First-principles data

gas-phase reaction Ru(acac)2(CO)2 → Ru(acac)2(CO) + CO, acac: acetylacetonato by PBE0-D3(BJ) (remark: this method missed its lab check) -> bond dissociation enthalpy at 298 K 173.6 kJ mol⁻¹, reaction entropy ΔSr (298 K, 1 bar) 155 J/(mol K)